DFT-r2SCAN predicts that Hf3C2 (Fddd) has a formation energy per atom of -0.93 eV atom⁻¹.